Within r2SCAN meta-GGA, Ta5Pb2C3 (tantalum lead carbide) in R-3m, no. 166 is found to have a volume per atom of 15.2 A^3/atom. Cu2CdGeS3Se in Cm, no. 8 was studied in GGA-PBEsol, where its lowest zone-centre optic mode frequency (negative when imaginary) equals 54.24 1/cm. Co6BSnPb in P42/mmc, no. 131 was studied in PBEsol+DMFT, where its maximum dynamically screened moment of a d shell in the paramagnetic state equals 0.368 μ_B, its largest instantaneous d-shell moment m_inst equals 1.448 μ_B and its quasiparticle mass enhancement equals 1.717. intermetallic Mo4Al in I4/m, no. 87 was studied in GGA-PBEsol, where its elastic stiffness constant C33 equals 390.7 GPa, its elastic stiffness constant C44 equals 125.1 GPa, its Poisson's ratio (Voigt–Reuss–Hill average) equals 0.294, its v_L (polycrystal) equals 6.564 km/s, its v_t (polycrystal) equals 3.546 km/s and its elastic Debye temperature θ_D equals 476.3 K.